Simulation summary

PBE0@PBE gives GeSi2N4 (Pm) a calculated direct gap E_g,dir of 5.897 eV.